DFT results

When the (010) surface of In3NPAs (space group Cm) (4.0 Å film) is calculated with r2SCAN, the electron affinity (EA) is 3.64 eV.
When the (010) facet of ordered Mg$_{0.5}$Zn$_{0.5}$O (space group #26) (17.0 Å film) is calculated with HSE06@PBE, the electron affinity (EA) is 4.09 eV.
We ran PBEsol on the (11$\bar{2}$0) facet of Cs$_{2}$PtC$_{2}$ (space group #164) (11.5 Å film) and found that its electron affinity (EA) is 0.70 eV.
When the (11-20) surface of BAlN2 (space group P3m1) (4.3 Å film) is calculated with HSE06, the electron affinity (EA) is 2.61 eV.